formula & symmetry & method & remark & result \\
\hline
TiCu$_5$Sn$_2$ & P4/mmm, No. 123 & r2SCAN meta-GGA & - & ⟨q$_{Bader}$⟩(Ti) 1.25 e; ⟨q$_{Bader}$⟩(Cu) -0.24 e; ⟨q$_{Bader}$⟩(Sn) -0.04 e \\
Ti$_5$In$_4$Al & P4/mmm, No. 123 & r2SCAN meta-GGA & - & elastic shear modulus 61.4 GPa; modulus of elasticity 153 GPa; ν 0.25; density ρ 6.50 g cm⁻³; modulus of hydrostatic compression 100 GPa; elastic anisotropy index Aᵁ 0.47 \\
Ca$_2$Pt$_2$InSn$_3$ & Cm, No. 8 & r2SCAN meta-GGA & - & elastic shear modulus 35.7 GPa; modulus of elasticity 92.2 GPa; ν 0.29; density ρ 8.58 g cm⁻³; modulus of hydrostatic compression 71.0 GPa; elastic anisotropy index Aᵁ 0.99 \\
Ta$_4$Nb$_4$Pd & I4/mmm, No. 139 & r2SCAN meta-GGA & - & calculated E$_{gap}$ with SO coupling 0.00 eV \\
Cs3Li2F6 & I4/mmm & r2SCAN meta-GGA & - & D(E$_F$) 0.40 per eV per atom \\
Cs$_6$Fe$_3$Br$_{14}$ & P1, No. 1 & r²SCAN+U+rVV10 & - & θ$_{CW}$ -0.72 K \\
Mn$_2$GaC MAX phase & - & r2SCAN meta-GGA & - & shortest Mn–C bond length 1.98 angstrom; shortest Mn–Ga bond length 2.65 angstrom \\
TiFeRuSi & F$\bar{4}$3m, No. 216 & r2SCAN meta-GGA & - & shortest Fe–Si bond length 2.52 angstrom; shortest Ti–Fe bond length 2.52 angstrom; shortest Ti–Ru bond length 2.52 angstrom \\
SrHgTi2O6 & C2/c & r2SCAN meta-GGA & - & main component V$_{zz}$ of the EFG tensor at Sr 7.37 ×10²¹ V/m²; Sr-site field-gradient asymmetry parameter 0.29; absolute value of the nuclear quadrupole coupling constant of strontium 54.4 MHz; highest nuclear quadrupole resonance frequency of strontium 9.00 MHz; main component V$_{zz}$ of the EFG tensor at Ti -2.24 ×10²¹ V/m²; Ti-site field-gradient asymmetry parameter 0.63 \\
BaPdCuSi & R3m, No. 160 & r2SCAN meta-GGA & metallic, and in good metals electrons carry most of the heat & κ$_{el}$ at 300 K from the Wiedemann–Franz relation 33 W m⁻¹ K⁻¹; B/G 2.62; longitudinal elastic wave velocity (v$_l$) 4.01 km/s; transverse speed of sound 2.02 km/s; Debye velocity 2.26 km/s; Debye temperature 240 K; minimum lattice thermal conductivity 0.57 W m⁻¹ K⁻¹ \\
Rb$_2$PuTa$_2$O$_7$ & I4/mmm, No. 139 & r²SCAN+U & - & real part of the relative permittivity at 633 nm 3.0; ε$_2$ at 633 nm 0.42 \\
SrMgTe$_2$ & R$\bar{3}$m, No. 166 & r²SCAN+rVV10 & - & ΔE$_f$ -1.5 eV per atom \\